{"compound": "amorphous HfO₂ with 6.7 OH per 100 Å² of surface", "system": "GaCl3 adsorbed on a full inhibitor layer of (dimethylamino)trimethylsilane (bound by SiMe3(NMe2) + H* → SiC3H9* + C2H7N; 2.5 per nm²), lateral cell area 1.19 nm², under 10 Pa of gas", "method": "transition-state theory on HSE06-D3(BJ)//r2SCAN+rVV10", "remark": "not checked against measurements; one patch of a glass that a learned potential made; with estimated vibrations", "log10 of the fractional coverage of physisorbed or chemisorbed intact molecules in equilibrium with the gas at 250 °C, not counting reactions": 0.0}
{"compound": "TiN(111), with a full layer of O in the places of the next N, and H on one O in three, carrying the product of Ru(chd)(CO)3 → Ru(chd)(CO)2* + CO", "system": "reaction Ru(chd)(CO)2* + H2 → RuH(CO)2(chd·H)* (and then RuC8H10O2 leaves to the gas), 0.93 nm² cell, gas at 10 Pa", "method": "transition-state theory on r2SCAN+rVV10", "remark": "not checked against measurements; a higher saddle may lie on the way; an unconfirmed saddle; an upper limit; from a constrained structure, not a true saddle", "base-10 logarithm of the per-site net rate in s⁻¹ at 150 °C, assuming no competing reactions": -2.5, "base-10 logarithm of the per-site net rate in s⁻¹ at 250 °C, assuming no competing reactions": -1.3, "base-10 logarithm of the per-site net rate in s⁻¹ at 350 °C, assuming no competing reactions": -0.4, "base-10 logarithm of the per-site net rate in s⁻¹ at 450 °C, assuming no competing reactions": 0.2}